Computed values

a single Mo adatom on Cu(100) under 3% of biaxial tension
functional: r2SCAN+rVV10
nearest-neighbour distance to Cu at the preferred adsorption site: 2.59 Å
height h at the preferred adsorption site, above the top atom of the clean surface: 1.79 Å
Bader charge at the lowest-energy site: 0.36 e
size of the adatom's Hirshfeld spin moment at its lowest-energy binding site: 3.95 Bohr magnetons